formula	space group	system	method	remark	result	measured
(001)-oriented tetragonal AsIn surface	P4_2/mnm	4.3 Å film	WC	-	IP 5.36 eV	AsIn (F-43m): ionisation energy 5.42 eV
rhombohedral Ga2MgPd4Sc	R-3m	neutral Sc-site vacancy (VSc), 32-atom cell	DFT (r2SCAN)	-	mean density of states in a window of roughly ±0.4 eV centred on EF 0.446 states/eV per atom	-
PbSnS2	C2/m	neutral Pb-on-S antisite (site 4 of 4), 48-atom cell, from the pure elements	hybrid DFT (HSE06)	doubtful: it includes the strain energy of another functional's geometry	formation enthalpy 2.49 eV	-
(010)-oriented monoclinic Au2Sn2Sr surface	P2_1/m	6.9 Å film	hybrid DFT (HSE06)	-	mean density of states in a window of roughly ±0.2 eV centred on EF 0.448 states/eV per atom	-